r²SCAN run on TiSnSe (P3m1), (11-20) surface, 6.7 Å film finished: surface energy = 0.51 J/m2
PET-MAD-S 1.6 (machine-learned potential) run on La2OS2(010) surface (Pnma, no. 62), 6.1 Å thick layer finished: surface energy = 0.94 J/m2
LDA run on B3 aluminum phosphide(110) surface, 9.7 Å thick layer (remark: doubtful: it includes the strain energy of another functional's geometry) finished: surface energy = 1.11 J/m2
PBE run on MnP-type palladium monosilicide(001) surface, 12.2 Å thick layer (remark: doubtful: it includes the strain energy of another functional's geometry) finished: surface energy = 1.53 J/m2